Computed values

At the optB88-vdW level, tetragonal Mn$_{7}$SiO$_{12}$ (space group No. 142) (remark: in its own antiferromagnetic order) shows a magnetization M of 0.00 μB per atom. According to r2SCAN+rVV10, Ce3Al (space group P63/mmc) (remark: in its own antiferromagnetic order) has a magnetization M of 0.00 μB per atom. According to r2SCAN+D4, spinel iron orthogermanate has a magnetization M of 1.14 μB per atom. According to vdW-DF3-opt2, CeAl2 (space group Fd-3m) has a magnetization M of 0.30 μB per atom. At the vdW-DF-cx level, α-gadolinium dicarbide (remark: in its own antiferromagnetic order) shows a magnetization M of 0.00 μB per atom. At the vdW-DF3-opt2 level, CsCl-type zirconium cobalt (remark: in its own antiferromagnetic order) shows a magnetization M of 0.00 μB per atom. According to MS2, TiOCl (space group Pmmn) (remark: in its own antiferromagnetic order) has a magnetization M of 0.00 μB per atom. At the RPBE level, tetragonal Gd$_{2}$CuO$_{4}$ (gadolinium cuprate) (space group No. 139) (remark: in its own antiferromagnetic order) shows a magnetization M of 0.00 μB per atom. At the r2SCAN+D4 level, C15 LuRh$_{2}$ shows a magnetization M of 0.00 μB per atom. According to r2SCAN meta-GGA, CrB (space group Cmcm) (remark: in its own antiferromagnetic order) has a magnetization M of 0.00 μB per atom. According to BEEF-vdW, MnBr2 (space group P-3m1) (remark: in its own antiferromagnetic order) has a magnetization M of 0.00 μB per atom. According to DFT-LDA, Heusler Co$_{2}$TiSn has a magnetization M of 0.42 μB per atom. Experiment gives it a saturation moment per atom of 0.482 μB (at 4.2 or 5 K). At the vdW-DF-cx level, rock-salt EuTe (space group Fm-3m) shows a magnetization M of 3.50 μB per atom. According to PBE0, orthorhombic CrCl$_{2}$ (chromous chloride) (space group No. 58) (remark: in its own antiferromagnetic order) has a magnetization M of 0.00 μB per atom. At the HSE06 hybrid DFT level, tetragonal Zr$_{2}$Co (space group No. 140) (remark: in its own antiferromagnetic order) shows a magnetization M of 0.00 μB per atom. At the rVV10 level, GdFeO3 (space group Pnma) (remark: in its own antiferromagnetic order) shows a magnetization M of 0.00 μB per atom. Experiment gives it a saturation moment per atom of 0.0098 μB (orthoferrite, in a saturating field, weak ferromagnetic moment of canted antiferromagnet).